First-principles data

1. unmodified copper (111), ordered monolayer of the thiol C11H24OS (R-SH → RS* + ½ H2, R = 11-hydroxyundecyl), 4.55 molecules per square nanometre, with 1 in the computational cell: r2SCAN+rVV10 on rev-vdW-DF2 geometries (remark: not checked against measurements; without the metal adatoms that real thiolates bind) per-molecule reaction energy ΔEr (from the uncoated surface and gaseous reactant, ΔEr < 0 favorable) -2.28 eV
2. clean monoclinic WO3(001), ordered monolayer of the phosphonic acid C12H11O3P (R-PO(OH)2 → RPO3H* + H*, R = biphenyl-4-yl, H* on a surface anion), 1.84 molecules per square nanometre, with 1 in the computational cell: rev-vdW-DF2 (remark: not checked against measurements; protons moved, so the layer isn't quite the equation's product) per-molecule reaction energy ΔEr (from the uncoated surface and gaseous reactant, ΔEr < 0 favorable) -2.44 eV, reaction energy per unit area relative to the uncoated surface and gas-phase molecules (negative = favorable) -4.5 eV/nm²
3. OH-terminated α-Al2O3(0001) with a bridging OH density of 15.3 nm⁻², ordered monolayer of the aminosilane C8H21NSi (O-H* + R-SiMe2(NMe2) → O-SiMe2R* + HNMe2, R = butyl), 2.56 molecules per square nanometre, with 2 in the computational cell: r2SCAN+rVV10 on rev-vdW-DF2 geometries (remark: not checked against measurements) per-molecule reaction energy ΔEr (from the uncoated surface and gaseous reactant, ΔEr < 0 favorable) -0.69 eV
4. unmodified silver (111), ordered monolayer of the phosphonic acid C4H11O3P (R-PO(OH)2 → RPO3H* + ½ H2, R = butyl), 4.63 molecules per square nanometre, with 1 in the computational cell: BEEF-vdW on rev-vdW-DF2 geometries (remark: not checked against measurements) per-molecule reaction energy ΔEr (from the uncoated surface and gaseous reactant, ΔEr < 0 favorable) -0.81 eV, work function of the surface without the monolayer 4.64 eV
5. clean TiO2 anatase (101), ordered monolayer of the amine C4H11N (R-NH2 → RNH2*, R = butyl), 2.58 molecules per square nanometre, with 1 in the computational cell: BEEF-vdW on rev-vdW-DF2 geometries (remark: not checked against measurements) per-molecule reaction energy ΔEr (from the uncoated surface and gaseous reactant, ΔEr < 0 favorable) -1.16 eV
6. clean monoclinic HfO2(-111), ordered monolayer of the amine C10H6F17N (R-NH2 → RNH2*, R = 1H,1H,2H,2H-perfluorodecyl), 3.44 molecules per square nanometre, with 3 in the computational cell: rev-vdW-DF2 (remark: not checked against measurements) per-molecule reaction energy ΔEr (from the uncoated surface and gaseous reactant, ΔEr < 0 favorable) -1.83 eV, reaction energy per unit area relative to the uncoated surface and gas-phase molecules (negative = favorable) -6.3 eV/nm²
7. bare monoclinic ZrO2(-111), ordered monolayer of the amine C4H11N (R-NH2 → RNH2*, R = butyl), 4.51 molecules per nm², 2 per cell: BEEF-vdW on rev-vdW-DF2 geometries (remark: not checked against measurements) per-molecule reaction energy ΔEr (from the uncoated surface and gaseous reactant, ΔEr < 0 favorable) -0.92 eV
8. unmodified molybdenum (110), ordered monolayer of the carboxylic acid C13H23F3O2 (R-COOH → RCOO* + ½ H2, R = 12,12,12-trifluorododecyl), 3.58 molecules per square nanometre, with 1 in the computational cell: r2SCAN+rVV10 on rev-vdW-DF2 geometries (remark: not checked against measurements; a carboxylate has bent over, and binds through its carbon too) per-molecule reaction energy ΔEr (from the uncoated surface and gaseous reactant, ΔEr < 0 favorable) -3.59 eV
9. bare rutile SnO2(110), ordered monolayer of the thiol C4H10S (R-SH → RS* + H*, R = butyl, H* on a surface anion), 3.11 molecules per square nanometre, with 2 in the computational cell: r2SCAN+rVV10 on rev-vdW-DF2 geometries (remark: not checked against measurements; sensitive to the slab's thickness) per-molecule reaction energy ΔEr (from the uncoated surface and gaseous reactant, ΔEr < 0 favorable) -2.31 eV
10. unmodified gold (111), ordered monolayer of the thiol C12H10S (R-SH → RS* + ½ H2, R = biphenyl-4-yl), 4.58 molecules per square nanometre, with 2 in the computational cell: rev-vdW-DF2 (remark: not checked against measurements; without the metal adatoms that real thiolates bind; without the herringbone reconstruction) per-molecule reaction energy ΔEr (from the uncoated surface and gaseous reactant, ΔEr < 0 favorable) -1.05 eV, reaction energy per unit area relative to the uncoated surface and gas-phase molecules (negative = favorable) -4.8 eV/nm²
11. pristine Cu2O(111), ordered monolayer of the carboxylic acid C12H22O2 (R-COOH → RCOO* + H*, R = undec-10-enyl, H* on a surface anion), 3.23 molecules per square nanometre, with 1 in the computational cell: r2SCAN+rVV10 on rev-vdW-DF2 geometries (remark: not checked against measurements; a non-stoichiometric surface may be more stable; protons moved, so the layer isn't quite the equation's product; includes a rearrangement of the surface) per-molecule reaction energy ΔEr (from the uncoated surface and gaseous reactant, ΔEr < 0 favorable) -2.38 eV
12. α-cristobalite SiO2(101) (4.9 single silanols/nm²), ordered monolayer of the silanetriol C11H26O4Si (O-H* + R-Si(OH)3 → O-Si(OH)2R* + H2O, R = 11-hydroxyundecyl), 2.45 molecules per square nanometre, with 1 in the computational cell: optB88-vdW on rev-vdW-DF2 geometries (remark: not checked against measurements; the silanes aren't cross-linked) per-molecule reaction energy ΔEr (from the uncoated surface and gaseous reactant, ΔEr < 0 favorable) -2.09 eV
13. unmodified tungsten (110), ordered monolayer of the amine C6H7N (R-NH2 → RNH2*, R = phenyl), 4.72 molecules per square nanometre, with 2 in the computational cell: r2SCAN+rVV10 on rev-vdW-DF2 geometries (remark: not checked against measurements) per-molecule reaction energy ΔEr (from the uncoated surface and gaseous reactant, ΔEr < 0 favorable) -1.17 eV, work function of the surface without the monolayer 5.02 eV
14. unmodified iridium (111), ordered monolayer of the phosphonic acid C12H27O3P (R-PO(OH)2 → RPO3H* + ½ H2, R = dodecyl), 5.24 molecules per square nanometre, with 1 in the computational cell: r2SCAN+rVV10 on rev-vdW-DF2 geometries (remark: not checked against measurements; a thicker slab probably binds a little more strongly) per-molecule reaction energy ΔEr (from the uncoated surface and gaseous reactant, ΔEr < 0 favorable) -2.37 eV
15. pristine TiN(100), ordered monolayer of the carboxylic acid C9H18O2 (R-COOH → RCOO* + ½ H2, R = octyl), 4.48 molecules per square nanometre, with 2 in the computational cell: optB88-vdW on rev-vdW-DF2 geometries (remark: not checked against measurements) per-molecule reaction energy ΔEr (from the uncoated surface and gaseous reactant, ΔEr < 0 favorable) -3.34 eV
16. bare Co(0001), ordered monolayer of the phosphonic acid C12H27O3P (R-PO(OH)2 → RPO3* + H2, R = dodecyl), 3.81 molecules per nm², 1 per cell: r2SCAN+rVV10 on rev-vdW-DF2 geometries (remark: not checked against measurements) per-molecule reaction energy ΔEr (from the uncoated surface and gaseous reactant, ΔEr < 0 favorable) -1.88 eV, work function of the surface without the monolayer 5.12 eV
17. unmodified ruthenium (0001), ordered monolayer of the phosphonic acid C12H27O3P (R-PO(OH)2 → RPO3* + H2, R = dodecyl), 4.54 molecules per square nanometre, with 2 in the computational cell: optB88-vdW on rev-vdW-DF2 geometries (remark: not checked against measurements) per-molecule reaction energy ΔEr (from the uncoated surface and gaseous reactant, ΔEr < 0 favorable) -3.37 eV
18. Si(100)-(2×1), with one H on each dimer atom, ordered monolayer of the alkyne C10H18 (Si-H* + R-C≡CH → Si-CH=CHR*, R = octyl), 3.38 molecules per nm², 2 per cell: BEEF-vdW on rev-vdW-DF2 geometries (remark: not checked against measurements) per-molecule reaction energy ΔEr (from the uncoated surface and gaseous reactant, ΔEr < 0 favorable) -2.37 eV
19. bare Ta(110), ordered monolayer of the carboxylic acid C9H18O2 (R-COOH → RCOO* + ½ H2, R = octyl), 4.35 molecules per nm², 1 per cell: r2SCAN+rVV10 on rev-vdW-DF2 geometries (remark: not checked against measurements; a carboxylate has bent over, and binds through its carbon too) per-molecule reaction energy ΔEr (from the uncoated surface and gaseous reactant, ΔEr < 0 favorable) -4.32 eV